Computed values

[EV93] NbMo3Co3 (P-6m2): calculated band gap = 0.00 eV
[rev-vdW-DF2] TlGaSeTe (P-6m2), -4.5% biaxial strain in the (0001) plane, other dimensions held: energy relative to the unstrained cell = 20.83 meV/atom, mean in-plane stress, positive in tension = -2.463 GPa
[r2SCAN+D3(BJ)] C8H8BrNSe2 (P2_1), at 2 GPa: mean electron mass = 1.89 m_e
[DFT-PBEsol] Pb5Se7 (C2/m): energy of formation = -0.27 eV/atom
[LDA (VWN)] Ti2Te3 (R-3): density of states within about 0.2 eV of the Fermi level = 0.778 states/eV per atom
[DFT-PBEsol] Cd7ZnS6Se2 (P3m1): energy of formation = -0.61 eV/atom
[WC] MnFePtNi9 (P4mm): density of states within about 0.4 eV of the Fermi level = 1.140 states/eV per atom, spin polarisation near the Fermi level = -33.91 %, largest spin moment on one atom = 3.289 μB
[HSE03] Al3MoC4 (R-3m): calculated band gap = 0.00 eV
[DFT-HSE06] Ca3Ga3Si2SbO14 (P321), +3% biaxial strain in the (0001) plane: strain normal to the (0001) plane = -2.180 %
[PET-MAD-S 1.6+D3(BJ) (machine-learned potential)] In3AlP2Sb2 (Cm): energy of formation = -0.27 eV/atom
[DFT-PBEsol] PtMnO2 (R-3m), on the lattice of PtCoO2 (remark: doubtful): mean Fermi velocity = 3.491 10⁵ m/s
[DFT-PBEsol] Cu2MnSnS4 (Aem2): calculated band gap = 0.00 eV; vs experiment: Cu2MnSnS4 (stannite, I-42m): band gap = 1.59 eV (direct)
[DFT-r2SCAN] SrCaFeGeO6 (F-43m): volume = 11.0 Å³/atom
[r2SCAN+D3(BJ)] SbSeBr (P6_3mc), on the lattice of SbSeCl: shear modulus (Hill average) = 18.28 GPa, Young's modulus (Hill average) = 47.53 GPa, elastic constant C11 = 69.14 GPa, elastic constant C12 = 32.79 GPa, elastic constant C13 = 26.05 GPa
[rev-vdW-DF2] WSBr4 (P-1), at 2 GPa: mean electron mass = 1.94 m_e
[DFT-HSE06] cubic perovskite SrTiO3: calculated band gap = 3.35 eV; vs experiment: band gap = 3.2 eV (bulk)